Simulation summary

Calculations on the (001) surface of NaBC6H3F5 [P21] (ending in F over F and C, from the bulk band edges) with DFT-HSE06 yield a CBM depth below vacuum of 2.5 eV.